Calculated properties

crystal	symmetry	system	theory	E_surf [J m⁻²]
GaIn4Te4Se(100) surface	Imm2	slab thickness = 8.5 Å	DFT (PBEsol)	0.35